Formula; Space group; Case; Theory; Remark; Result
interstitial O near the interface of SiO2 on Si0.75Ge0.25(110) strained to Si; -; 0.3 Å into the Si0.75Ge0.25 from interface 1, bonded to 2 Si at charge 0, bonded to 2 Si at charge -2; HSE; "one site in one model; one charge is only metastable; its rebonding leaves an atom further out short of a bond; this method missed its lab check"; "E(0/-1) − EV, with EV of Si₀.₇₅Ge₀.₂₅ 3.96 eV; EC − Et (0/-1, Si₀.₇₅Ge₀.₂₅) -3.06 eV; 0/-1 trap level above the valence band edge of amorphous SiO₂ 7.77 eV; EC − Et (0/-1, a-SiO₂) -0.29 eV; E(-1/-2) − EV, with EV of Si₀.₇₅Ge₀.₂₅ 0.92 eV; EC − Et (-1/-2, Si₀.₇₅Ge₀.₂₅) -0.02 eV"
ZnTe (zinc telluride); F4̄3m, cubic; As(Zn) defect, in the q = +1 charge state; HSE; from a small supercell, whose images affect the defect strongly; "nearest-neighbor As–Te distance (4 Te atoms) 2.78 Å; harmonic arsenic–tellurium stretch constant for the 4 closest tellurium atoms 3.3 eV/Å²"